Q: What does PBEsol+DMFT give for neutral V<sub>Fe</sub> in Fe<sub>2</sub>SrPAs [I4mm] (supercell of 25 atoms)?
A: The maximum long-time d-shell magnetic moment in the paramagnetic phase is 0.407 μ_B and the max. d-shell μ<sub>inst</sub> is 1.761 μ_B.

Q: What does PBEsol+DMFT give for the (10-10) CoFe<sub>2</sub> surface [P-3m1] (3.4 Å thin film)?
A: The maximum long-time d-shell magnetic moment in the paramagnetic phase is 2.690 μ_B and the max. d-shell μ<sub>inst</sub> is 2.860 μ_B.

Task: estimate the PBEsol+DMFT result for Fe6BSi2 [P-62m].
Answer: maximum long-time d-shell magnetic moment in the paramagnetic phase 1.417 μ_B, max. d-shell μ<sub>inst</sub> 2.087 μ_B and quasiparticle mass enhancement 1/Z 3.139

Task: estimate the PBEsol+DMFT result for Rh<sub>6</sub>CaBaGe<sub>4</sub> [P6/mmm].
Answer: maximum long-time d-shell magnetic moment in the paramagnetic phase 0.052 μ_B, max. d-shell μ<sub>inst</sub> 1.125 μ_B and quasiparticle mass enhancement 1/Z 1.079

Q: What does PBEsol+DMFT give for the (110) PdCo<sub>2</sub>Fe<sub>2</sub> surface [I4/mmm] (7.9 Å thin film)?
A: The maximum long-time d-shell magnetic moment in the paramagnetic phase is 2.538 μ_B and the max. d-shell μ<sub>inst</sub> is 2.764 μ_B.

Task: estimate the PBEsol+DMFT result for Ni<sub>3</sub>V<sub>2</sub> [Cmcm].
Answer: maximum long-time d-shell magnetic moment in the paramagnetic phase 0.604 μ_B, max. d-shell μ<sub>inst</sub> 1.996 μ_B and quasiparticle mass enhancement 1/Z 1.647

Q: What does PBEsol+DMFT give for GaCo<sub>4</sub> [I4/m]?
A: The maximum long-time d-shell magnetic moment in the paramagnetic phase is 0.558 μ_B, the max. d-shell μ<sub>inst</sub> is 1.530 μ_B and the quasiparticle mass enhancement 1/Z is 1.947.

Q: What does PBEsol+DMFT give for RhIr<sub>3</sub>Ca<sub>2</sub> [R-3m]?
A: The maximum long-time d-shell magnetic moment in the paramagnetic phase is 0.081 μ_B, the max. d-shell μ<sub>inst</sub> is 1.169 μ_B and the quasiparticle mass enhancement 1/Z is 1.037.

Task: estimate the PBEsol+DMFT result for Fe<sub>Ir</sub> (next to 12 Ir) in CoIr<sub>3</sub> [P-6m2] (1/27 substitution).
Answer: maximum long-time d-shell magnetic moment in the paramagnetic phase 1.606 μ_B and max. d-shell μ<sub>inst</sub> 2.349 μ_B

Q: What does PBEsol+DMFT give for MnSc<sub>2</sub>MgO<sub>6</sub> [R-3]?
A: The maximum long-time d-shell magnetic moment in the paramagnetic phase is 2.944 μ_B and the max. d-shell μ<sub>inst</sub> is 3.145 μ_B.

Task: estimate the PBEsol+DMFT result for Nb<sub>2</sub>CN [Cmc2<sub>1</sub>].
Answer: maximum long-time d-shell magnetic moment in the paramagnetic phase 0.073 μ_B, max. d-shell μ<sub>inst</sub> 1.629 μ_B and quasiparticle mass enhancement 1/Z 1.088

Q: What does PBEsol+DMFT give for neutral V<sub>Si</sub> (site 2 of 3) in Fe<sub>8</sub>Mn<sub>3</sub>Si<sub>5</sub> [Pm-3m] (supercell of 32 atoms)?
A: The maximum long-time d-shell magnetic moment in the paramagnetic phase is 2.520 μ_B and the max. d-shell μ<sub>inst</sub> is 2.912 μ_B.

Task: estimate the PBEsol+DMFT result for Hf substituting for Sc in Sc2MnPd9 [P4/mmm] (1 in 4).
Answer: maximum long-time d-shell magnetic moment in the paramagnetic phase 4.110 μ_B and max. d-shell μ<sub>inst</sub> 4.185 μ_B

Q: What does PBEsol+DMFT give for the (10-10) hexagonal cesium vanadium trichloride surface (12.4 Å thin film) (remark: not the ground state)?
A: The maximum long-time d-shell magnetic moment in the paramagnetic phase is 2.951 μ_B and the max. d-shell μ<sub>inst</sub> is 3.026 μ_B.

Task: estimate the PBEsol+DMFT result for Co<sub>5</sub>Fe [P-3m1].
Answer: maximum long-time d-shell magnetic moment in the paramagnetic phase 2.289 μ_B and max. d-shell μ<sub>inst</sub> 2.612 μ_B

Q: What does PBEsol+DMFT give for Ta<sub>Nb</sub> (site 2 of 5) in CrNb<sub>5</sub>CN<sub>5</sub> [Pm] (1/10 substitution) (remark: not the ground state)?
A: The maximum long-time d-shell magnetic moment in the paramagnetic phase is 2.937 μ_B and the max. d-shell μ<sub>inst</sub> is 3.197 μ_B.

Task: estimate the PBEsol+DMFT result for a neutral Ga-on-Ca antisite in CaCoGa4 [Pmma] (24-atom cell).
Answer: maximum long-time d-shell magnetic moment in the paramagnetic phase 0.111 μ_B and max. d-shell μ<sub>inst</sub> 1.368 μ_B

Q: What does PBEsol+DMFT give for neutral vanadium on the tantalum site (site 1 of 2) in VWTa<sub>2</sub>S<sub>8</sub> [P3m1] (supercell of 36 atoms)?
A: The maximum long-time d-shell magnetic moment in the paramagnetic phase is 1.200 μ_B and the max. d-shell μ<sub>inst</sub> is 2.055 μ_B.

Task: estimate the PBEsol+DMFT result for a (110) surface slab of ZnW<sub>2</sub>Ti<sub>3</sub> (thickness ≈ 9 Å, Zr substituted for the outermost Ti).
Answer: maximum long-time d-shell magnetic moment in the paramagnetic phase 0.128 μ_B, max. d-shell μ<sub>inst</sub> 1.629 μ_B and quasiparticle mass enhancement 1/Z 1.039

Task: estimate the PBEsol+DMFT result for PtRhW [I4mm].
Answer: maximum long-time d-shell magnetic moment in the paramagnetic phase 0.105 μ_B, max. d-shell μ<sub>inst</sub> 1.264 μ_B and quasiparticle mass enhancement 1/Z 1.063

Task: estimate the PBEsol+DMFT result for CoAgAl2 [Cmme].
Answer: maximum long-time d-shell magnetic moment in the paramagnetic phase 0.055 μ_B, max. d-shell μ<sub>inst</sub> 1.344 μ_B and quasiparticle mass enhancement 1/Z 1.270

Task: estimate the PBEsol+DMFT result for Sc2VPt9 [P4/mmm].
Answer: maximum long-time d-shell magnetic moment in the paramagnetic phase 0.720 μ_B and max. d-shell μ<sub>inst</sub> 1.988 μ_B

Task: estimate the PBEsol+DMFT result for Co<sub>Cr</sub> in CrMo<sub>4</sub>Ta<sub>3</sub> [P4/mmm] (1/4 substitution).
Answer: maximum long-time d-shell magnetic moment in the paramagnetic phase 0.852 μ_B and max. d-shell μ<sub>inst</sub> 1.945 μ_B

Task: estimate the PBEsol+DMFT result for neutral V<sub>Fe</sub> in FeMn<sub>7</sub> [Fm-3m] (supercell of 32 atoms).
Answer: maximum long-time d-shell magnetic moment in the paramagnetic phase 0.658 μ_B and max. d-shell μ<sub>inst</sub> 2.146 μ_B